Relaxed structures from a DFT study of interstitial H at the 90° Shockley partial in C (Fd-3m)

They can include metastable forms and reference structures, such as a clean host or a free molecule. Learned potentials proposed many of the starting structures, and made any amorphous part.

The defect in the dipole's cell (C576H, charge +1), relaxed in r2SCAN:
577
Lattice="12.3639 -12.4029 0.0097 13.8274 12.4029 -0.0127 0 0 10.0687" pbc="T T T"
C 12.925 -10.57 0.019
C 14.336 -10.036 0.019
C 9.913 -8.525 0.017
C 14.277 -8.492 0.013
C 11.363 -7.992 0.014
C 15.701 -7.96 0.01
C 6.92 -6.464 0.01
C 11.34 -6.44 0.01
C 15.689 -6.434 0.008
C 12.799 -5.924 0.009
C 12.82 -4.379 0.008
C 17.148 -4.408 0.007
C 14.287 -3.872 0.006
C 18.595 -3.925 0.02
C 9.897 -3.843 0.005
C 18.634 -2.395 0.031
C 22.832 -2.429 0.008
C 9.96 -2.288 0.007
C 14.356 -2.328 0.003
C 2.36 -1.814 0.016
C 11.479 -1.79 0.005
C 2.196 -0.247 0.034
C 11.63 -0.244 0.015
C 0.708 0.264 0.019
C 4.98 0.317 0.046
C 13.117 0.26 0
C 22.41 1.75 0.038
C 13.253 1.806 0.001
C 4.833 1.893 0.007
C 8.997 1.929 0.017
C 14.743 2.314 -0.004
C 23.827 2.328 0.016
C 10.43 2.377 0.005
C 19.277 3.808 0.009
C 10.485 3.902 0.004
C 14.814 3.859 -0.003
C 20.758 4.348 0.007
C 11.932 4.395 0.001
C 16.299 4.366 -0.003
C 7.638 5.947 -0.001
C 11.955 5.926 0.002
C 16.317 5.923 -0.003
C 9.08 6.435 0.012
C 13.4 6.44 -0.001
C 17.787 6.442 -0.001
C 9.078 7.944 0.027
C 13.383 7.981 -0.001
C 17.767 8.01 -0.005
C 10.505 8.458 0.001
C 14.821 8.506 -0.002
C 14.758 10.052 -0.001
C 11.861 10.537 -0.004
C 20.08 -1.949 0.13
C 19.282 2.217 0.077
C 8.776 0.447 0.173
C 20.42 -0.485 0.448
C 7.273 0.458 0.842
C 21.91 -0.46 1.11
C 6.946 1.944 1.139
C 7.662 -3.814 1.233
C 7.674 -2.233 1.202
C 9.264 -1.74 1.248
C 18.102 -0.322 1.233
C 15.297 0.242 1.236
C 15.448 1.784 1.246
C 16.98 2.277 1.245
C 8.326 2.475 1.248
C 5.481 4.459 1.231
C 10.76 -10.59 1.28
C 12.18 -10.052 1.278
C 12.109 -8.505 1.273
C 16.424 -8.469 1.262
C 9.151 -8.027 1.273
C 13.545 -7.981 1.271
C 9.129 -6.45 1.266
C 13.525 -6.439 1.268
C 17.842 -6.438 1.255
C 19.284 -5.956 1.266
C 6.179 -5.939 1.267
C 10.603 -5.926 1.268
C 14.971 -5.924 1.266
C 19.292 -4.457 1.279
C 10.618 -4.365 1.266
C 14.993 -4.39 1.265
C 6.17 -4.347 1.257
C 20.724 -3.975 1.319
C 12.104 -3.86 1.267
C 16.445 -3.892 1.264
C 16.506 -2.355 1.261
C 3.13 -2.32 1.274
C 12.172 -2.313 1.266
C 22.125 -1.955 1.272
C 17.957 -1.881 1.271
C 4.59 -1.761 1.282
C 13.663 -1.807 1.261
C 13.799 -0.263 1.252
C 4.436 -0.199 1.344
C 9.516 -0.19 1.31
C 24.747 0.242 1.257
C 2.892 0.293 1.305
C 10.974 0.282 1.281
C 11.101 1.831 1.266
C 2.713 1.855 1.27
C 21.555 2.219 1.292
C 12.565 2.329 1.261
C 4.1 2.404 1.26
C 17.031 3.835 1.251
C 21.498 3.817 1.267
C 12.635 3.871 1.259
C 8.346 3.96 1.258
C 18.529 4.336 1.266
C 9.784 4.425 1.262
C 14.101 4.38 1.256
C 9.8 5.936 1.268
C 14.124 5.925 1.257
C 18.533 5.923 1.258
C 11.237 6.439 1.262
C 15.584 6.442 1.255
C 11.226 7.963 1.264
C 15.565 7.995 1.256
C 12.65 8.491 1.259
C 17.02 8.528 1.256
C 12.594 10.03 1.256
C 14.004 10.566 1.257
C 13.858 12.136 1.259
C 20.725 -2.484 1.362
C 19.911 1.687 1.372
C 19.557 0.147 1.485
C 7.37 -0.158 2.316
C 7.021 -1.698 2.45
C 6.205 2.47 2.435
C 12.928 -10.569 2.536
C 14.338 -10.034 2.537
C 9.908 -8.529 2.531
C 14.277 -8.493 2.53
C 11.361 -7.995 2.53
C 15.701 -7.967 2.526
C 6.918 -6.464 2.525
C 11.339 -6.442 2.527
C 15.687 -6.441 2.524
C 8.392 -5.924 2.52
C 12.799 -5.926 2.526
C 17.124 -5.938 2.519
C 12.82 -4.38 2.524
C 17.138 -4.427 2.524
C 8.396 -4.339 2.51
C 18.577 -3.963 2.53
C 14.286 -3.873 2.523
C 5.432 -3.818 2.521
C 9.892 -3.836 2.525
C 18.597 -2.479 2.54
C 22.83 -2.411 2.535
C 9.944 -2.278 2.529
C 14.354 -2.331 2.519
C 5.391 -2.219 2.514
C 2.352 -1.816 2.529
C 11.472 -1.786 2.53
C 15.819 -1.833 2.515
C 15.946 -0.284 2.498
C 24.042 -0.297 2.49
C 2.19 -0.246 2.54
C 11.623 -0.243 2.543
C 17.405 0.188 2.471
C 22.498 0.193 2.455
C 0.713 0.264 2.526
C 13.12 0.261 2.526
C 17.654 1.738 2.527
C 13.255 1.806 2.517
C 22.347 1.758 2.517
C 4.808 1.942 2.526
C 8.965 1.878 2.515
C 14.746 2.313 2.509
C 23.804 2.319 2.519
C 10.415 2.354 2.522
C 19.262 3.815 2.545
C 10.476 3.891 2.52
C 14.816 3.86 2.511
C 6.202 3.967 2.473
C 20.756 4.348 2.525
C 11.928 4.389 2.518
C 16.301 4.366 2.509
C 7.632 4.454 2.509
C 11.952 5.922 2.519
C 16.32 5.927 2.511
C 7.639 5.954 2.521
C 9.082 6.435 2.533
C 13.398 6.439 2.516
C 17.794 6.451 2.512
C 9.08 7.939 2.55
C 13.382 7.98 2.516
C 17.778 8.028 2.511
C 10.502 8.464 2.529
C 14.819 8.505 2.514
C 14.754 10.05 2.514
C 11.854 10.543 2.513
C 8.823 0.318 2.552
C 19.248 2.233 2.589
C 19.979 -1.951 2.655
C 5.029 0.446 2.698
C 19.649 -0.465 2.951
C 6.52 0.453 3.376
C 18.144 -0.45 3.611
C 21.948 -0.321 3.748
C 6.849 1.933 3.67
C 10.742 -10.591 3.789
C 12.172 -10.054 3.793
C 12.105 -8.507 3.79
C 16.423 -8.463 3.789
C 9.158 -8.01 3.789
C 13.543 -7.983 3.789
C 9.136 -6.443 3.782
C 13.523 -6.441 3.786
C 17.844 -6.438 3.775
C 6.177 -5.938 3.782
C 10.606 -5.922 3.784
C 14.968 -5.928 3.783
C 19.285 -5.949 3.789
C 10.621 -4.365 3.782
C 14.989 -4.396 3.782
C 19.293 -4.446 3.799
C 6.169 -4.35 3.777
C 20.727 -3.959 3.824
C 12.106 -3.86 3.782
C 16.436 -3.903 3.781
C 7.658 -3.815 3.768
C 16.49 -2.378 3.779
C 3.12 -2.329 3.78
C 12.176 -2.315 3.783
C 7.666 -2.23 3.751
C 17.924 -1.932 3.769
C 22.094 -1.896 3.786
C 4.558 -1.762 3.778
C 13.666 -1.807 3.778
C 9.225 -1.741 3.808
C 13.802 -0.262 3.778
C 4.287 -0.191 3.841
C 15.288 0.243 3.763
C 24.735 0.244 3.76
C 2.841 0.287 3.808
C 10.924 0.289 3.815
C 20.127 1.724 3.847
C 11.091 1.832 3.785
C 15.435 1.789 3.768
C 2.708 1.859 3.788
C 12.561 2.328 3.775
C 16.95 2.289 3.76
C 21.584 2.292 3.797
C 4.1 2.42 3.788
C 8.291 2.394 3.758
C 17.019 3.845 3.768
C 21.524 3.849 3.782
C 8.329 3.923 3.767
C 12.633 3.871 3.775
C 9.775 4.407 3.778
C 14.098 4.38 3.77
C 18.518 4.356 3.777
C 5.484 4.456 3.753
C 9.794 5.926 3.785
C 14.122 5.925 3.772
C 18.528 5.932 3.773
C 11.235 6.432 3.779
C 15.582 6.443 3.769
C 11.225 7.957 3.78
C 15.563 7.994 3.77
C 12.649 8.49 3.775
C 17.015 8.525 3.769
C 12.593 10.034 3.772
C 14.006 10.567 3.772
C 13.86 12.137 3.765
C 20.719 -2.453 3.86
C 9.37 -0.194 3.856
C 20.497 0.176 3.992
C 6.428 -0.177 4.83
C 9.909 -8.524 5.049
C 14.277 -8.492 5.048
C 11.361 -7.993 5.049
C 15.701 -7.96 5.044
C 6.917 -6.461 5.043
C 11.339 -6.44 5.045
C 15.688 -6.434 5.043
C 8.393 -5.927 5.037
C 12.799 -5.925 5.044
C 17.13 -5.927 5.037
C 12.819 -4.379 5.042
C 17.148 -4.408 5.042
C 8.4 -4.349 5.027
C 14.286 -3.872 5.04
C 5.4 -3.847 5.035
C 9.897 -3.843 5.039
C 22.827 -2.422 5.039
C 5.342 -2.291 5.027
C 9.96 -2.288 5.041
C 14.355 -2.329 5.038
C 11.478 -1.79 5.04
C 15.827 -1.833 5.03
C 6.797 -1.724 4.962
C 15.992 -0.291 4.997
C 24.087 -0.289 5.02
C 11.629 -0.245 5.049
C 17.547 0.193 4.955
C 22.639 0.19 4.988
C 13.114 0.26 5.033
C 17.678 1.741 4.986
C 13.248 1.806 5.033
C 22.364 1.761 5.048
C 4.833 1.893 5.042
C 19.24 2.237 5.02
C 14.731 2.316 5.022
C 23.806 2.329 5.045
C 10.43 2.377 5.039
C 6.207 2.451 4.968
C 19.258 3.825 5.028
C 10.485 3.901 5.038
C 14.808 3.862 5.027
C 6.197 3.957 5.002
C 7.631 4.445 5.024
C 11.931 4.395 5.035
C 16.289 4.373 5.021
C 20.752 4.353 5.034
C 7.638 5.948 5.034
C 11.954 5.926 5.036
C 16.312 5.928 5.027
C 9.08 6.437 5.047
C 13.399 6.441 5.033
C 17.783 6.451 5.027
C 13.383 7.982 5.033
C 17.765 8.014 5.028
C 10.502 8.462 5.035
C 14.82 8.507 5.031
C 14.757 10.053 5.033
C 11.856 10.542 5.028
C 12.923 -10.569 5.054
C 14.335 -10.036 5.054
C 18.595 -3.924 5.055
C 18.632 -2.394 5.063
C 2.36 -1.814 5.05
C 2.195 -0.246 5.069
C 0.706 0.264 5.053
C 4.98 0.317 5.081
C 8.997 1.929 5.051
C 9.076 7.946 5.062
C 20.075 -1.931 5.156
C 8.776 0.447 5.207
C 20.406 -0.449 5.45
C 7.273 0.458 5.877
C 21.897 -0.448 6.131
C 7.674 -2.233 6.237
C 6.946 1.945 6.173
C 16.931 2.289 6.246
C 10.747 -10.589 6.309
C 12.174 -10.052 6.311
C 12.106 -8.505 6.307
C 16.425 -8.468 6.297
C 9.146 -8.027 6.306
C 13.544 -7.981 6.306
C 9.127 -6.451 6.3
C 13.525 -6.439 6.303
C 17.842 -6.437 6.29
C 19.285 -5.954 6.301
C 6.176 -5.938 6.3
C 10.602 -5.926 6.303
C 14.971 -5.924 6.301
C 19.292 -4.453 6.313
C 10.618 -4.366 6.301
C 14.993 -4.389 6.299
C 6.169 -4.346 6.292
C 12.103 -3.86 6.301
C 16.446 -3.891 6.299
C 7.661 -3.814 6.267
C 16.506 -2.353 6.295
C 3.129 -2.32 6.309
C 12.171 -2.314 6.301
C 17.957 -1.877 6.304
C 22.119 -1.945 6.3
C 4.589 -1.761 6.317
C 13.662 -1.807 6.295
C 9.264 -1.74 6.283
C 13.796 -0.263 6.286
C 18.098 -0.317 6.263
C 9.516 -0.19 6.345
C 15.291 0.242 6.266
C 24.739 0.244 6.287
C 2.891 0.293 6.34
C 10.974 0.282 6.316
C 19.867 1.713 6.314
C 11.1 1.831 6.301
C 15.427 1.787 6.271
C 2.712 1.856 6.305
C 21.528 2.23 6.311
C 12.564 2.33 6.295
C 4.1 2.404 6.295
C 8.327 2.475 6.282
C 17.01 3.849 6.272
C 21.489 3.819 6.295
C 12.634 3.872 6.294
C 8.346 3.96 6.292
C 9.784 4.425 6.296
C 14.098 4.381 6.289
C 18.504 4.366 6.272
C 5.481 4.46 6.266
C 9.8 5.936 6.303
C 14.123 5.926 6.291
C 18.525 5.937 6.285
C 11.236 6.44 6.296
C 15.582 6.444 6.289
C 11.225 7.965 6.297
C 15.564 7.996 6.29
C 12.649 8.492 6.292
C 17.019 8.529 6.29
C 12.591 10.032 6.289
C 14.002 10.567 6.291
C 13.854 12.137 6.292
C 20.722 -3.966 6.352
C 20.721 -2.468 6.39
C 4.436 -0.199 6.378
C 19.547 0.169 6.5
C 7.371 -0.158 7.351
C 19.061 2.341 7.376
C 8.394 -4.341 7.545
C 5.39 -2.219 7.549
C 15.82 -1.831 7.549
C 7.021 -1.698 7.484
C 15.944 -0.281 7.531
C 24.039 -0.297 7.523
C 17.401 0.195 7.494
C 22.491 0.19 7.487
C 22.335 1.748 7.545
C 17.6 1.761 7.519
C 14.742 2.314 7.545
C 23.798 2.318 7.55
C 6.205 2.471 7.47
C 14.813 3.861 7.546
C 6.202 3.967 7.507
C 16.296 4.37 7.543
C 7.632 4.455 7.544
C 16.317 5.929 7.546
C 17.792 6.452 7.548
C 13.382 7.98 7.55
C 17.777 8.028 7.547
C 14.818 8.504 7.549
C 14.753 10.05 7.548
C 11.853 10.544 7.546
C 12.926 -10.569 7.568
C 14.337 -10.034 7.57
C 9.904 -8.53 7.563
C 14.277 -8.493 7.564
C 11.36 -7.996 7.564
C 15.701 -7.967 7.56
C 6.913 -6.467 7.56
C 11.338 -6.443 7.561
C 15.687 -6.44 7.558
C 8.39 -5.927 7.554
C 12.798 -5.926 7.56
C 17.125 -5.936 7.553
C 12.819 -4.38 7.559
C 17.139 -4.423 7.558
C 18.579 -3.957 7.564
C 14.286 -3.872 7.557
C 5.432 -3.819 7.556
C 9.891 -3.837 7.559
C 18.599 -2.468 7.575
C 22.829 -2.409 7.565
C 9.943 -2.278 7.564
C 14.354 -2.33 7.553
C 2.352 -1.816 7.563
C 11.472 -1.786 7.565
C 2.189 -0.246 7.574
C 11.623 -0.243 7.578
C 0.711 0.264 7.558
C 8.823 0.318 7.587
C 13.12 0.262 7.561
C 13.254 1.806 7.553
C 4.808 1.942 7.56
C 8.966 1.878 7.55
C 10.415 2.354 7.557
C 19.231 3.84 7.552
C 10.477 3.891 7.555
C 20.749 4.338 7.552
C 11.928 4.389 7.553
C 11.952 5.923 7.553
C 7.639 5.955 7.555
C 9.082 6.437 7.566
C 13.398 6.439 7.55
C 9.08 7.942 7.582
C 10.502 8.466 7.561
C 19.983 -1.936 7.69
C 5.029 0.446 7.732
C 19.656 -0.438 7.999
H 19.547 1.713 8.243
C 6.52 0.453 8.41
C 18.148 -0.433 8.648
C 6.849 1.933 8.705
C 10.745 -10.593 8.823
C 12.173 -10.054 8.825
C 12.105 -8.507 8.823
C 16.423 -8.463 8.823
C 9.157 -8.013 8.822
C 13.543 -7.983 8.822
C 9.134 -6.446 8.816
C 13.524 -6.441 8.82
C 17.844 -6.437 8.809
C 6.176 -5.943 8.818
C 10.605 -5.924 8.818
C 14.969 -5.927 8.817
C 19.286 -5.948 8.823
C 6.169 -4.351 8.812
C 10.62 -4.366 8.816
C 14.99 -4.395 8.817
C 19.293 -4.444 8.833
C 12.105 -3.86 8.817
C 16.438 -3.901 8.815
C 7.657 -3.816 8.803
C 16.493 -2.374 8.813
C 3.12 -2.33 8.815
C 12.176 -2.315 8.817
C 7.666 -2.23 8.785
C 17.927 -1.923 8.803
C 22.102 -1.904 8.824
C 4.558 -1.762 8.813
C 13.666 -1.807 8.813
C 9.225 -1.741 8.842
C 13.803 -0.262 8.814
C 21.969 -0.341 8.796
C 15.29 0.244 8.799
C 24.737 0.242 8.794
C 2.841 0.287 8.842
C 11.092 1.831 8.82
C 15.438 1.789 8.807
C 2.708 1.859 8.822
C 12.563 2.327 8.812
C 16.956 2.295 8.799
C 4.1 2.42 8.821
C 8.291 2.394 8.792
C 17.019 3.845 8.807
C 21.519 3.841 8.821
C 8.329 3.923 8.801
C 12.634 3.871 8.811
C 18.514 4.345 8.818
C 9.775 4.407 8.812
C 14.1 4.379 8.808
C 5.484 4.456 8.787
C 9.794 5.926 8.819
C 14.124 5.924 8.808
C 18.529 5.926 8.811
C 11.235 6.432 8.812
C 15.583 6.441 8.807
C 11.226 7.957 8.813
C 15.563 7.992 8.806
C 12.65 8.49 8.809
C 17.015 8.523 8.805
C 12.594 10.033 8.806
C 14.006 10.566 8.806
C 13.861 12.136 8.798
C 20.728 -3.959 8.856
C 20.722 -2.453 8.895
C 4.287 -0.192 8.875
C 9.37 -0.195 8.891
C 10.925 0.288 8.85
C 21.624 2.281 8.856
C 20.544 0.13 9.093
C 20.311 1.621 9.137
C 6.428 -0.178 9.864
C 6.797 -1.725 9.996
C 15.995 -0.29 10.034
C 17.552 0.193 9.995
C 22.659 0.178 10.036
C 17.704 1.731 10.034
C 6.207 2.451 10.002
C 6.197 3.957 10.035
C 8.394 -5.929 10.072
C 17.13 -5.928 10.071
C 8.4 -4.35 10.061
C 5.401 -3.849 10.07
C 5.342 -2.292 10.061
C 15.829 -1.832 10.065
C 24.098 -0.295 10.059
C 7.631 4.444 10.058
